Computed values

r²SCAN gives a neutral Ti vacancy (V_{Ti}) in tetragonal TiAl2 (I4/mmm, #139) (calculated in a cell of 27 atoms) a N(E) within ~0.4 eV of EF of 0.607 states/eV per atom.
r2SCAN+SOC predicts that a neutral B vacancy in Sc2Ir5B4 (Fmmm) (33-atom cell) has a N(E) within ~0.4 eV of EF of 0.269 states/eV per atom.
GGA-PBEsol predicts that a Nb-on-Hf substitution (Nb_{Hf}) (6-fold site) in cubic Hf2Ir (Fd-3m, #227) (substitution level 1/16) has a N(E) within ~0.4 eV of EF of 0.909 states/eV per atom.
r²SCAN predicts that a neutral Hf-on-Mg antisite (Hf_{Mg}) in cubic MgHfPtZn (F-43m, #216) (calculated in a cell of 32 atoms) has a N(E) within ~0.4 eV of EF of 0.339 states/eV per atom.
r2SCAN+SOC predicts that an Au-on-Cu substitution (Au_{Cu}) in tetragonal MgCu2SbS4 (I-42m, #121) (substitution level 1/8) (remark: doubtful: the average over energy may be far from the value at the Fermi level itself, and can even change the other way) has a N(E) within ~0.4 eV of EF of 0.305 states/eV per atom.
HISS predicts that a Li-on-Sn substitution (Li_{Sn}) in cubic Ti3Sn (Pm-3m, #221) (substitution level 1/8) has a N(E) within ~0.4 eV of EF of 0.811 states/eV per atom.
BEEF-vdW predicts that substitutional Mg (Mg_{Cr}) (12-fold site) in delta-chromium (6.25% Mg doping) has a N(E) within ~0.4 eV of EF of 1.027 states/eV per atom.
HISS gives a Be-on-Si substitution (Be_{Si}) in tetragonal ditantalum silicide (Ta2Si) (I4/mcm, #140) (25% Be doping) a N(E) within ~0.4 eV of EF of 0.328 states/eV per atom.